Calculated properties

GeSb2Te4 [R3m] by r2SCAN+rVV10 (remark: doubtful: it includes the strain energy of another functional's geometry) → formation energy per atom -0.10 eV per atom; vs expt.: GeSb2Te4 (layered tetradymite-like, R-3m): formation enthalpy -79.14 kJ/mol (298 K, silver-saturated, extrapolated from 455-505 K, EMF of galvanic cells)
WCo2Ni2Si7 [R3m], (0001) in-plane biaxial strain of -0.5% by GGA-PBEsol → lattice constant a 3.755 Å, unit-cell parameter c 38.40 Å, density 6.543 g/cm³, mean nearest-neighbour distance 2.308 Å, shortest W–neighbor distance in the first coordination shell 2.327 Å, largest W–ligand distance in the first coordination shell 2.739 Å
LiZnN [P-43m] by SCAN → directional harmonic mean hole mass ⟨1/mh*⟩⁻¹ 0.422 m0
ordered InSe0.5S0.5 [P3m1], at 1.5 GPa by PBE+D3(BJ) → mean atomic volume 26.5 Å^3/atom
SnSi3O8 [Pmm2] by GGA-PBEsol → me* 0.33 m0
ordered Ta0.6Nb0.4C [R-3m], (0001) in-plane biaxial strain of -1% by GGA-PBE → average DOS within approximately ±0.2 eV of the Fermi level 0.337 states/eV per atom, E_strained − E_unstrained 4.376 meV atom⁻¹, average in-plane normal stress (+ tensile, − compressive) -6.430 GPa
ordered Hf0.25Zr0.75O2 [P-4m2] by GGA-PBE → mean atomic volume 11.5 Å^3/atom
GeScSb3Te7 [P3m1] by GGA-PBE (remark: doubtful: it includes the strain energy of another functional's geometry) → formation energy per atom -0.34 eV per atom
OsNi2Si [Fm-3m] by GGA-PBE → softest optical mode frequency at q = 0 (negative if unstable) 161.2 cm⁻¹
SrCa2Pd3O6 [Cmmm] by GGA-PBEsol (remark: doubtful: it includes the strain energy of another functional's geometry) → formation energy per atom -1.70 eV per atom
ordered ZrS1.5Te0.5 [P3m1], (0001) in-plane biaxial strain of +1.5% by PBE+D3(BJ) → mean atomic volume 23.8 Å^3/atom
InAlPAs [P3m1], (0001) in-plane biaxial strain of -2.4% by revPBE+D3(BJ) → calculated electronic band gap 0.72 eV
TaS2, sheet by WC+SOC → average DOS within approximately ±0.2 eV of the Fermi level 0.697 states/eV per atom
TiO2 [P3221] by revPBE → calculated electronic band gap 3.32 eV; vs expt.: TiO2 (phase not stated): band gap 3.0 eV (298 K)
ordered Hf0.5Ti0.5O2 [Cm] by MACE-MPA-0 (machine-learned potential) → energy measured from that of the C2/m ordering with an unlike-pair fraction of 25% -6.812 meV atom⁻¹
ordered CdS0.5Te0.5 [R3m] by RPBE → stiffness matrix element C33 64.39 GPa, stiffness matrix element C44 11.94 GPa, Hill-averaged Poisson ratio 0.330, longitudinal acoustic velocity (polycrystalline average) 3.315 km s⁻¹, polycrystalline transverse sound velocity 1.670 km s⁻¹, Debye temperature (elastic) 174.8 K